According to MACE-MPA-0 (machine-learned potential), Sn5Bi3 in R3m has an E_f of 0.05 eV/atom.

At the MACE-MPA-0 (machine-learned potential) level, Ag2GaAlO4 in P-3m1 shows an E_f of -1.73 eV/atom.

At the PBEsol level, Heusler MnPd2Sb shows an E_f of -0.28 eV/atom.

At the PBE level, Nb4AsP3 in P1 shows an E_f of -0.95 eV/atom.